DFT results

Ca4Te3O in Pm-3m by LAK (remark: doubtful: it includes the strain energy of another functional's geometry) → mixing energy relative to CaO and CaTe in the Fm-3m structure 446.8 meV per atom